First-principles data

* HfSiSe (space group P4/nmm): LDA lowest optical phonon at the zone centre (negative if imaginary) 98.28 cm⁻¹
* La₆BiSe₈ (space group Fm-3m): PET-OMat-S (machine-learned potential) lowest optical phonon at the zone centre (negative if imaginary) 19.64 cm⁻¹
* ScHfAu4Si2 (space group Amm2): SevenNet-0 (machine-learned potential) (remark: doubtful: it relaxed to a cell whose proportions differ from the given one's by over 8%) lowest optical phonon at the zone centre (negative if imaginary) 37.51 cm⁻¹
* Y₂GeC (space group P6₃/mmc): HISS lowest optical phonon at the zone centre (negative if imaginary) 58.10 cm⁻¹
* Mn2CoAuSb2 (space group P-4m2): MACE-MPA-0 (machine-learned potential) lowest optical phonon at the zone centre (negative if imaginary) 76.62 cm⁻¹
* C₆H₁₃ClN₂ (space group Cmc2₁): MACE-MPA-0+D3(BJ) (machine-learned potential) lowest optical phonon at the zone centre (negative if imaginary) -133.6 cm⁻¹
* Na₄HgP₂ (space group R-3m), uniaxially strained by -1.5% along [0001]: PBEsol lowest optical phonon at the zone centre (negative if imaginary) 37.15 cm⁻¹
* Pt5CuP (space group P4/mmm): PBEsol lowest optical phonon at the zone centre (negative if imaginary) 58.31 cm⁻¹